* BeAlCrO4 in Pnma, temperature: 600: Boltzmann equation in r2SCAN+U average phonon linewidth-to-frequency ratio at 600 K from the Boltzmann transport equation with r2SCAN+U 1.24 %, relative contribution of phonon coherences to the lattice thermal conductivity at 600 K (BTE, r2SCAN+U) 5.21 %
* cubic Y3Ga3Cr2O12 in Ia-3d, temperature: 600: Boltzmann equation in r2SCAN+U average phonon linewidth-to-frequency ratio at 600 K from the Boltzmann transport equation with r2SCAN+U 2.83 %
* cubic Y3Al3Cr2O12 in Ia-3d: Boltzmann equation in r2SCAN+U average phonon linewidth-to-frequency ratio at 600 K from the Boltzmann transport equation with r2SCAN+U 2.44 %
* Mg2Cr3VO8 in R-3m, temperature: 600: Boltzmann equation in r2SCAN+U average phonon linewidth-to-frequency ratio at 600 K from the Boltzmann transport equation with r2SCAN+U 1.40 %, relative contribution of phonon coherences to the lattice thermal conductivity at 600 K (BTE, r2SCAN+U) 3.79 %